Computed values

With LAK on r2SCAN geometries, we obtain for an O atom (bonded to 3 In; 2.93 Å from the defect) at an O vacancy holding one H (charge +1; as H on metal; the missing O was bonded to 3 In and 1 Ga; nearest metals Ga at 1.8 Å, In at 2.4 Å, In at 2.5 Å, In at 2.5 Å and Ga at 3.6 Å) in a-InGaZnO (In:Ga:Zn = 2:1:2) (remark: such values missed their lab check; a learned potential made the glass) a ¹⁷O quadrupolar coupling constant C_Q of 4.89 MHz.
Calculations on F atom transfer from adsorbed SiHF to the Si-terminated (112) surface of tetragonal MoSi2, leaving SiH* with optB88-vdW//rev-vdW-DF2 (remark: the same calculation in rev-vdW-DF2 missed its lab check; the surface itself rearranges) yield a forward activation barrier from the adsorbed reactant of 0.60 eV.
With PBEsol, we obtain for Gd-doped rocksalt Al0.83Sc0.17N with 4.17% of the cation sites substituted (σ = 0, single SQS configuration, Al38Sc8Gd2N48) (remark: not checked against measurements) a lattice parameter a of 4.185 Å.
Calculations on a single La interstitial in amorphous SiOₓ, x = 1.5 (q = +2 e, Fermi level in mid-gap, arithmetic mean over the global-minimum sites of the cells) with HSE06 on r2SCAN geometries (remark: not checked against measurements; the glass is a bond-switching model; the glass settled further in some cells) yield a dissolution energy with respect to a free La atom of -2.79 eV.
Calculations on a surface O atom (bonded to 2 H and Zr; accepting an H bond from O, donating an H bond to O; 0.7 Å above the adsorbate-free surface's top heavy atom) beside reacted H2O2 (split into HO2 (on Zr) and H (on O)) on hydroxylated (-111) face of monoclinic-phase ZrO2 bearing 4.5 bridging OH groups per square nanometer (surface coverage 0.75 nm⁻²) with r2SCAN ΔSCF on r2SCAN+rVV10 geometries (remark: its lab check passed, but had no case like this; other products may be lower) yield an O 1s core ionization energy (relative to the vacuum level of the surface with no adsorbate, calibrated using one experimental peak) of 538.59 eV, an O 1s binding energy shift relative to the substrate peak of 3.93 eV, an O 1s initial-state shift vs. the substrate line of 1.82 eV and a final-state term of ΔE_B(O 1s) relative to the substrate peak of 2.11 eV.
With rev-vdW-DF2//r2SCAN+rVV10, we obtain for the reaction O-H* + ZnEt2 → O-ZnEt* + C2H6 (first ligand exchange) on α-phase Al2O3(0001) surface after hydroxylation, with an areal density of bridging OH of 15.3 nm⁻² (1.37 nm² slab cell) (remark: r2SCAN+rVV10 missed its lab check on barriers) an activation barrier from the adsorbed state of 0.69 eV, an E_TS − E(separated reactants) of 0.05 eV, a reverse activation energy from the adsorbed products of 1.74 eV and an overall energy barrier including desorption (largest rise from any state to a later one) of 0.69 eV.
Calculations on CH3N(CH2)NH2 adsorbed on Ir(111) with r2SCAN+rVV10//rev-vdW-DF2 (remark: the same calculation in rev-vdW-DF2 missed its lab check) yield an energy of formation from CH4(g), NH3(g) and H2(g) of 1.66 eV.
Calculations on the In solute–vacancy exchange jump into a neighboring Nb site of niobium [Im-3m, No. 229] (jump vector (0.5, 0.5, 0.5) in fractional coordinates, jump length 2.86 Å) with PBEsol (remark: not checked against measurements) yield a migration barrier of 0.75 eV.
With ωB97M(2) with measured sublimation enthalpies and rev-vdW-DF2's formation energy of the solid, we obtain for the reaction Ni(iPr-dad)2(g) + 2 SiH4(g) → NiSi2(s) + iPr-dad(g) + CH3CHCH2(g) + CH2CCH2(g) + 2 HCN(g) + 6 H2(g) (iPr-dad: 1,4-diisopropyl-1,4-diazabutadiene) (remark: the same calculation in ωB97M-V missed its lab check) a ΔH_298K for the reaction of 3.94 eV.
Calculations on a doubly H-occupied O vacancy in amorphous indium gallium zinc oxide (In:Ga:Zn = 5:1:3) (mean of the values at the individual sites) with HSE06 + transition-state theory with r2SCAN prefactors (remark: a learned potential made the glass; not checked against measurements; a larger cell would probably lower r2SCAN's barrier at most sites) yield a log10 of the lowest-barrier reaction rate (per second) from two H on metals to H2 at 100 °C in charge state 0 of -1.7, a log10 of the lowest-barrier reaction rate (per second) from two H on metals to H2 at 250 °C in charge state 0 of 2.6 and a log10 of the lowest-barrier reaction rate (per second) from two H on metals to H2 at 400 °C in charge state 0 of 5.0.
With r2SCAN+rVV10, we obtain for initially clean GaN(10-10) with 3.0 adsorbed HCl molecules per nm² (lateral cell area of 0.99 nm²) (remark: from a provisional projection) an initial-state average ICOHP of the back bonds to Ga left unbroken, for surface N that gains 1 added H neighbours of -7.05 eV and a final-state average ICOHP of the unbroken back bonds to Ga of surface N atoms having 1 added H neighbours of -5.61 eV.
With PBEsol, we obtain for polar orthorhombic (Pca21) HfO2 with Mn on 3.12% of the cation sites and compensating vacancies on 1.56% of the O sites (stress-free, one quasi-random Hf31MnO63 cell, single domain, axis 1 the long one and 3 along the polarization as counted from fluorite) (remark: not checked against measurements) a stiffness coefficient C11 of 374 GPa, a stiffness coefficient C22 of 380 GPa, a stiffness coefficient C33 of 380 GPa, a stiffness coefficient C23 of 127 GPa, a stiffness coefficient C13 of 116 GPa and a stiffness coefficient C12 of 145 GPa.
Calculations on vacancy-compensated Ca-doped Pca2₁ ZrO2, Ca on 3.12% of cation sites and vacancies on 1.56% of O sites ((111) layer biaxially strained by 0%, one Zr31CaO63 quasirandom cell, no configurational averaging) with PBEsol (remark: not checked against measurements) yield a lattice parameter a of 5.258 Å, a lattice constant b of 5.057 Å and a c-axis lattice constant of 5.090 Å.
With r2SCAN+rVV10, we obtain for a full inhibitor layer of p-toluidine (bound by toluidine → C7H8N* + ½ H2) on bare molybdenum(110) (1.54 nm² supercell, coverage of 2.0 molecules/nm²) (remark: this method missed its lab check on layers' densities and losses) a total reaction energy of the layer divided by its number of molecules of -3.17 eV and a reaction energy for refilling the vacancy left by the most weakly bound molecule of -2.45 eV.
Calculations on the elementary step SiI3CH2CHCH2* → CH2CHCH2* + SiI3* on Si-terminated IrSi(011) (b < a < c setting) with r2SCAN+rVV10//rev-vdW-DF2 (remark: not checked against measurements) yield a Δ_rE for separately adsorbed species of -1.56 eV.
With rev-vdW-DF2, we obtain for the reaction 3 [Al(N(CH3)2)3]2(g) + Ru(CO)5(g) → RuAl6(s) + 9 HN(CH3)2(g) + 9 CH3NCH2(g) + 5 CO(g) (remark: this method missed its lab check, putting depositions too far uphill) an E_elec(products) − E_elec(reactants) of 22.04 eV, a Gibbs free energy of reaction at 200 °C and 1 bar partial pressure of each gas of 5.76 eV, a Gibbs free energy of reaction at 300 °C and 1 bar partial pressure of each gas of 2.65 eV and a Gibbs free energy of reaction at 400 °C and 1 bar partial pressure of each gas of -0.43 eV.